DyCu2Si2 (I4/mmm): calculated and measured properties

### Lattice constant c
| source | value | notes |
|---|---|---|
| DFT (PBEsol) | 9.934 Å | calculated |
| expt. | 9.962 Å | ThCr2Si2 type, powder, 300 K, X-ray diffraction |

### Lattice constant a
| source | value | notes |
|---|---|---|
| DFT (PBEsol) | 3.925 Å | calculated |
| expt. | 3.965 Å | ThCr2Si2 type, powder, 300 K, X-ray diffraction |